We ran r2SCAN on hexagonal Mg₂PtAl₃ (P6₃/mmc) and found that its imaginary part of the dielectric constant due to interband transitions at 0.5 eV is 53, its imaginary part of the dielectric constant due to interband transitions at 0.75 eV is 39, its imaginary part of the dielectric constant due to interband transitions at 1 eV is 32, its imaginary part of the dielectric constant due to interband transitions at 1.25 eV is 31, its imaginary part of the dielectric constant due to interband transitions at 1.5 eV is 30 and its imaginary part of the dielectric constant due to interband transitions at 2 eV is 31.
When tetragonal Mg₄Hf (I4/mmm) is calculated with r2SCAN, the imaginary part of the dielectric constant due to interband transitions at 0.5 eV is 44, the imaginary part of the dielectric constant due to interband transitions at 0.75 eV is 38, the imaginary part of the dielectric constant due to interband transitions at 1 eV is 53, the imaginary part of the dielectric constant due to interband transitions at 1.25 eV is 57, the imaginary part of the dielectric constant due to interband transitions at 1.5 eV is 46 and the imaginary part of the dielectric constant due to interband transitions at 2 eV is 29.
We ran r2SCAN on LaNi2Zn3 (P6/mmm) and found that its imaginary part of the dielectric constant due to interband transitions at 0.5 eV is 70, its imaginary part of the dielectric constant due to interband transitions at 0.75 eV is 40, its imaginary part of the dielectric constant due to interband transitions at 1 eV is 37, its imaginary part of the dielectric constant due to interband transitions at 1.25 eV is 21, its imaginary part of the dielectric constant due to interband transitions at 1.5 eV is 16 and its imaginary part of the dielectric constant due to interband transitions at 2 eV is 12.
We ran r2SCAN on orthorhombic SrMg₁₀Ag₂ (Fmmm) and found that its imaginary part of the dielectric constant due to interband transitions at 3 eV is 4.9 and its imaginary part of the dielectric constant due to interband transitions at 5 eV is 1.4.
When Ca2NiO3Br (P4/nmm) is calculated with r2SCAN+U+rVV10, the imaginary part of the dielectric constant due to interband transitions at 0.5 eV is 9.4, the imaginary part of the dielectric constant due to interband transitions at 0.75 eV is 12, the imaginary part of the dielectric constant due to interband transitions at 1 eV is 4.5, the imaginary part of the dielectric constant due to interband transitions at 1.25 eV is 1.9, the imaginary part of the dielectric constant due to interband transitions at 1.5 eV is 1.8 and the imaginary part of the dielectric constant due to interband transitions at 2 eV is 1.2.
When rhombohedral Ti₃Pd₂Al₂ (R3̄m) is calculated with r2SCAN, the imaginary part of the dielectric constant due to interband transitions at 0.5 eV is 57, the imaginary part of the dielectric constant due to interband transitions at 0.75 eV is 51, the imaginary part of the dielectric constant due to interband transitions at 1 eV is 33, the imaginary part of the dielectric constant due to interband transitions at 1.25 eV is 29, the imaginary part of the dielectric constant due to interband transitions at 1.5 eV is 25 and the imaginary part of the dielectric constant due to interband transitions at 2 eV is 20.
When Zr2RhZn (P4/mmm) is calculated with r2SCAN, the imaginary part of the dielectric constant due to interband transitions at 3 eV is 10 and the imaginary part of the dielectric constant due to interband transitions at 5 eV is 9.2.
When Ca2Pt4ZnGe3 (P-4m2) is calculated with r2SCAN, the imaginary part of the dielectric constant due to interband transitions at 3 eV is 8.1 and the imaginary part of the dielectric constant due to interband transitions at 5 eV is 6.1.
We ran r2SCAN on orthorhombic Sr₃Zn₄Sn₄ (Immm) and found that its imaginary part of the dielectric constant due to interband transitions at 3 eV is 14 and its imaginary part of the dielectric constant due to interband transitions at 5 eV is 5.8.
When orthorhombic LaY₂Se₃ (Immm) is calculated with r2SCAN+rVV10, the imaginary part of the dielectric constant due to interband transitions at 3 eV is 1.6 and the imaginary part of the dielectric constant due to interband transitions at 5 eV is 6.5.
When Y3Sc (P63/mmc) is calculated with r2SCAN, the imaginary part of the dielectric constant due to interband transitions at 3 eV is 9.6 and the imaginary part of the dielectric constant due to interband transitions at 5 eV is 4.5.
We ran r2SCAN on tetragonal YZr₂Zn₃ (P4/mmm) and found that its imaginary part of the dielectric constant due to interband transitions at 0.5 eV is 41, its imaginary part of the dielectric constant due to interband transitions at 0.75 eV is 28, its imaginary part of the dielectric constant due to interband transitions at 1 eV is 23, its imaginary part of the dielectric constant due to interband transitions at 1.25 eV is 23, its imaginary part of the dielectric constant due to interband transitions at 1.5 eV is 26 and its imaginary part of the dielectric constant due to interband transitions at 2 eV is 24.
We ran r2SCAN on tetragonal Ba₂Mg (P4/mmm) and found that its imaginary part of the dielectric constant due to interband transitions at 0.5 eV is 54, its imaginary part of the dielectric constant due to interband transitions at 0.75 eV is 31, its imaginary part of the dielectric constant due to interband transitions at 1 eV is 26, its imaginary part of the dielectric constant due to interband transitions at 1.25 eV is 15, its imaginary part of the dielectric constant due to interband transitions at 1.5 eV is 11 and its imaginary part of the dielectric constant due to interband transitions at 2 eV is 9.8.
We ran r2SCAN on BaPtAsO6 (P312) and found that its imaginary part of the dielectric constant due to interband transitions at 0.5 eV is 5.6, its imaginary part of the dielectric constant due to interband transitions at 0.75 eV is 2.1, its imaginary part of the dielectric constant due to interband transitions at 1 eV is 1.5, its imaginary part of the dielectric constant due to interband transitions at 1.25 eV is 0.38, its imaginary part of the dielectric constant due to interband transitions at 1.5 eV is 1.6 and its imaginary part of the dielectric constant due to interband transitions at 2 eV is 2.2.
We ran r2SCAN on rhombohedral Ta₆Mo (R3̄m) and found that its imaginary part of the dielectric constant due to interband transitions at 0.5 eV is 107, its imaginary part of the dielectric constant due to interband transitions at 0.75 eV is 34, its imaginary part of the dielectric constant due to interband transitions at 1 eV is 15, its imaginary part of the dielectric constant due to interband transitions at 1.25 eV is 10, its imaginary part of the dielectric constant due to interband transitions at 1.5 eV is 9.6 and its imaginary part of the dielectric constant due to interband transitions at 2 eV is 13.
We ran r2SCAN on FeSi2 (P4/mmm) and found that its imaginary part of the dielectric constant due to interband transitions at 0.5 eV is 24, its imaginary part of the dielectric constant due to interband transitions at 0.75 eV is 20, its imaginary part of the dielectric constant due to interband transitions at 1 eV is 11, its imaginary part of the dielectric constant due to interband transitions at 1.25 eV is 8.8, its imaginary part of the dielectric constant due to interband transitions at 1.5 eV is 7.9 and its imaginary part of the dielectric constant due to interband transitions at 2 eV is 16.
When tetragonal CaAg₂P₂ (I4/mmm) is calculated with r2SCAN, the imaginary part of the dielectric constant due to interband transitions at 0.5 eV is 15, the imaginary part of the dielectric constant due to interband transitions at 0.75 eV is 11, the imaginary part of the dielectric constant due to interband transitions at 1 eV is 10, the imaginary part of the dielectric constant due to interband transitions at 1.25 eV is 11, the imaginary part of the dielectric constant due to interband transitions at 1.5 eV is 9.6 and the imaginary part of the dielectric constant due to interband transitions at 2 eV is 12.
We ran r2SCAN on tetragonal MgAl₈ (I4/mmm) and found that its imaginary part of the dielectric constant due to interband transitions at 3 eV is 7.1 and its imaginary part of the dielectric constant due to interband transitions at 5 eV is 1.4.
We ran r2SCAN on Sr3Pd2Sn4 (C2/m) and found that its imaginary part of the dielectric constant due to interband transitions at 0.5 eV is 19, its imaginary part of the dielectric constant due to interband transitions at 0.75 eV is 17, its imaginary part of the dielectric constant due to interband transitions at 1 eV is 15, its imaginary part of the dielectric constant due to interband transitions at 1.25 eV is 13, its imaginary part of the dielectric constant due to interband transitions at 1.5 eV is 20 and its imaginary part of the dielectric constant due to interband transitions at 2 eV is 28.
We ran r2SCAN+rVV10 on tetragonal Tl₂SnTe₅ (I4/mcm) and found that its imaginary part of the dielectric constant due to interband transitions at 0.5 eV is 1.1, its imaginary part of the dielectric constant due to interband transitions at 0.75 eV is 1.6, its imaginary part of the dielectric constant due to interband transitions at 1 eV is 12, its imaginary part of the dielectric constant due to interband transitions at 1.25 eV is 24, its imaginary part of the dielectric constant due to interband transitions at 1.5 eV is 21 and its imaginary part of the dielectric constant due to interband transitions at 2 eV is 15.
We ran r2SCAN on monoclinic Y₄Ni₂InSn₄ (C2/m) and found that its imaginary part of the dielectric constant due to interband transitions at 0.5 eV is 34, its imaginary part of the dielectric constant due to interband transitions at 0.75 eV is 29, its imaginary part of the dielectric constant due to interband transitions at 1 eV is 31, its imaginary part of the dielectric constant due to interband transitions at 1.25 eV is 24, its imaginary part of the dielectric constant due to interband transitions at 1.5 eV is 22 and its imaginary part of the dielectric constant due to interband transitions at 2 eV is 19.
When rhombohedral Ba₂CaGa₂ (R3̄m) is calculated with r2SCAN, the imaginary part of the dielectric constant due to interband transitions at 3 eV is 11 and the imaginary part of the dielectric constant due to interband transitions at 5 eV is 3.0.
We ran r2SCAN on tetragonal Ca₂ZnBiN (P4/mmm) and found that its imaginary part of the dielectric constant due to interband transitions at 0.5 eV is 21, its imaginary part of the dielectric constant due to interband transitions at 0.75 eV is 9.1, its imaginary part of the dielectric constant due to interband transitions at 1 eV is 5.4, its imaginary part of the dielectric constant due to interband transitions at 1.25 eV is 4.3, its imaginary part of the dielectric constant due to interband transitions at 1.5 eV is 4.0 and its imaginary part of the dielectric constant due to interband transitions at 2 eV is 7.6.
We ran r2SCAN on orthorhombic Ba₂NiIrIn₄ (Amm2) and found that its imaginary part of the dielectric constant due to interband transitions at 3 eV is 11 and its imaginary part of the dielectric constant due to interband transitions at 5 eV is 5.5.